DFT results

| Compound | Space group | Case | experiment | Theory | Remark | Result |
|---|---|---|---|---|---|---|
| Bi₇SbS₁₂ | No. 6 | - | - | rev-vdW-DF2 | - | hole effective mass mh* harmonically averaged over directions 2.062 mₑ |
| Sr4ZnO5 | I4/m | - | - | MVS | doubtful | hole effective mass mh* harmonically averaged over directions 1.493 mₑ |
| C₅H₄F₂OS₂ | No. 15 | +0.5% (100) biaxial strain | - | rVV10 | doubtful | hole effective mass mh* harmonically averaged over directions 3.268 mₑ |
| CaOF | No. 12 | +1.2% (001) biaxial strain | - | DFT (PBEsol) | doubtful | hole effective mass mh* harmonically averaged over directions 7.641 mₑ |
| ZnMg₄SeTe₄ | No. 8 | +1.5% (001) biaxial strain | - | DFT-LDA | doubtful | hole effective mass mh* harmonically averaged over directions 0.372 mₑ |
| Al₅GaInP₇ | No. 160 | +1% (0001) biaxial strain | - | DFT (PBEsol) | - | hole effective mass mh* harmonically averaged over directions 0.381 mₑ; strain-induced change in total energy 2.310 meV/atom; average in-plane stress (σxx + σyy)/2 (tensile > 0) 1.734 GPa |
| monoclinic tetrabromomethane | - | external pressure of 8 GPa | - | DFT-LDA | doubtful | hole effective mass mh* harmonically averaged over directions 0.921 mₑ |
| InGeTe₃ | No. 148 | - | - | rev-vdW-DF2 | doubtful: the gap is so narrow that the bands may be inverted | hole effective mass mh* harmonically averaged over directions 0.343 mₑ |
| zinc orthosilicate-V | No. 74 | -2.4% (100) biaxial strain | - | DFT (PBEsol) | - | hole effective mass mh* harmonically averaged over directions 1.169 mₑ; strain-induced change in total energy 11.45 meV/atom; average in-plane stress (σxx + σyy)/2 (tensile > 0) -7.605 GPa |
| 21R-carborundum | - | - | SiC (phase not stated): hole mass = 1 m_e (mean value) | r2SCAN meta-GGA | doubtful: the result may have an error that comes from the set-up or the analysis | hole effective mass mh* harmonically averaged over directions 0.599 mₑ |
| ordered GeSe₀.₅Te₀.₅ | - | ultrathin sheet, +1.5% uniaxial strain along the shortest lattice vector | - | DFT-LDA | - | hole effective mass mh* harmonically averaged over directions 0.122 mₑ; strain-induced change in total energy 1.216 meV/atom; uniaxial membrane stress (negative in compression) 0.653 N/m |
| Zn2OCl2 | Fddd | +1.5% uniaxial strain along [001], other dimensions held | - | DFT-LDA | - | hole effective mass mh* harmonically averaged over directions 1.512 mₑ |
| ordered SnTe₀.₁₂₅S₀.₈₇₅ | No. 8 | - | - | SOGGA | - | hole effective mass mh* harmonically averaged over directions 0.925 mₑ |
| GdOH | R-3m | -1.5% biaxial strain in the (0001) plane | - | HSE06 hybrid DFT | - | hole effective mass mh* harmonically averaged over directions 0.846 mₑ; largest local spin magnetic moment μ_spin 6.844 Bohr magnetons |
| SnZrTiS₆ | No. 148 | R3̄ site ordering, fraction of unlike pairs = 100% | - | r2SCAN+rVV10 | - | hole effective mass mh* harmonically averaged over directions 0.764 mₑ; relative energy E_rel (reference: R3 ordering) 0.024 meV/atom |
| C4H12CuN2O4 | P21/c | at 2 GPa | - | PBEsol+U+SOC | doubtful | hole effective mass mh* harmonically averaged over directions 4.227 mₑ |
| BiGaPt₂Zr₂ | No. 122 | - | - | DFT (PBEsol) | - | hole effective mass mh* harmonically averaged over directions 0.506 mₑ; VRH shear modulus G 57.70 GPa; VRH Young's modulus 152.0 GPa; elastic constant C11 201.8 GPa; elastic constant C12 107.6 GPa |
| tin(IV) sulfide (SnS₂) | No. 166 | +1% (101̄0) biaxial strain | - | vdW-DF | doubtful | hole effective mass mh* harmonically averaged over directions 1.211 mₑ |
| Li₂Ge₂S₃ | No. 12 | - | - | DFT (PBEsol) | - | hole effective mass mh* harmonically averaged over directions 1.024 mₑ; optical transition energy (median) 3.288 eV |
| C₂I₄O₂Pt₂ | No. 15 | external pressure of 2 GPa | - | rev-vdW-DF2 | - | hole effective mass mh* harmonically averaged over directions 1.577 mₑ |
| MoTa₂O₈ | No. 35 | - | - | r2SCAN meta-GGA | - | hole effective mass mh* harmonically averaged over directions 2.375 mₑ |
| FeAsP | P2/m | - | - | mBJ | - | hole effective mass mh* harmonically averaged over directions 0.534 mₑ |
| ordered MgSe₀.₁₂₅Te₀.₈₇₅ | No. 25 | - | - | r2SCAN meta-GGA | - | hole effective mass mh* harmonically averaged over directions 0.483 mₑ; VRH shear modulus G 14.07 GPa; VRH Young's modulus 37.63 GPa; Poisson's ratio (Voigt–Reuss–Hill average) 0.338; speed of sound (longitudinal, polycrystalline) 3.940 km/s |
| K2PbZn2S4 | C2/m | - | - | r2SCAN meta-GGA | - | hole effective mass mh* harmonically averaged over directions 1.038 mₑ |